First-principles data

## MgZn$_{2}$S$_{2}$Se (space group #119)
DFT (LDA) results
calculated E$_{g}$ (direct): 1.823 eV